Calculated properties

Task: estimate the rev-vdW-DF2 result for SiH₂I₂ adsorbed at 4.0 N(CH₃)₂ nm⁻² precoverage on the Si-terminated tetragonal WSi₂(112) surface (supercell area of 1.24 nm²).
Answer: net atoms-in-molecules (AIM) charge of the adsorbate 0.01 e, work-function difference between the surface with and without the adsorbate 0.09 eV and largest harmonic frequency of the adsorbed species 2200 cm^-1

Q: What does r2SCAN+rVV10 give for CF₂ adsorbed on the bare (0001) facet of Re (undissociated, 0.95 molecules/nm²) (remark: at best metastable, as a reacted form is lower in r2SCAN+rVV10)?
A: The net QTAIM charge of the adsorbate is -0.82 e and the ΔΦ_ads is 0.26 eV.

Task: estimate the rev-vdW-DF2 result for Ru(CH2CHCHCH2)(PhEt) adsorbed on Ru(10-15) precovered with 5.9 NH per nm² (1.69 nm² cell, PhEt: ethylbenzene) (remark: the layer rearranges into a higher form than its reference, and a lower one may exist; the search may have missed a lower arrangement of the layer).
Answer: net atoms-in-molecules (AIM) charge of the adsorbate -0.64 e, work-function difference between the surface with and without the adsorbate -0.22 eV and largest harmonic frequency of the adsorbed species 3090 cm^-1

Q: What does rev-vdW-DF2 give for Ir(CH₂CHCH₂)₃ on Ir(211) with 7.7 preadsorbed O atoms per nm² (supercell area of 1.82 nm²)?
A: The net atoms-in-molecules (AIM) charge of the adsorbate is 0.80 e, the work-function difference between the surface with and without the adsorbate is -1.70 eV and the largest harmonic frequency of the adsorbed species is 3163 cm^-1.

Task: estimate the r2SCAN+rVV10 result for CO on the fluorinated (111) surface of bixbyite In₂O₃ carrying 10.1 F atoms per nm² (undissociated, 0.56 molecules/nm²) (remark: one of several forms of this termination).
Answer: net QTAIM charge of the adsorbate 0.08 e and adsorption-induced vacuum level shift -0.20 eV

Task: estimate the rev-vdW-DF2 result for Si(CH₃)₂(OC(CH₃)(CHC(CH₃)(O))) on a (111)-oriented platinum surface.
Answer: net atoms-in-molecules (AIM) charge of the adsorbate 0.59 e, ΔΦ_ads at an area of 1.69 nm² per adsorbate -0.97 eV and largest harmonic frequency of the adsorbed species 3067 cm^-1

Task: estimate the rev-vdW-DF2 result for cyclo[CH(SiI₂)CHCHCHCH] adsorbed on the mixed Mo/Si termination of tetragonal-phase MoSi₂(110) (remark: some starts fell apart, so it may be short-lived).
Answer: net atoms-in-molecules (AIM) charge of the adsorbate -1.73 e, ΔΦ_ads at an area of 1.25 nm² per adsorbate 0.24 eV and largest harmonic frequency of the adsorbed species 3082 cm^-1

Task: estimate the r2SCAN+rVV10 result for HfCp(NMe2)3 adsorbed on Ge(100)-(2×1), with one OH and one H on each dimer, and every OH on the same side of the row (undissociated, 0.78 molecules/nm²) (remark: partly dissociated, with a bond stretched by over 18%; at best metastable, as a reacted form is lower in r2SCAN+rVV10).
Answer: net QTAIM charge of the adsorbate 0.25 e and adsorption-induced vacuum level shift -0.50 eV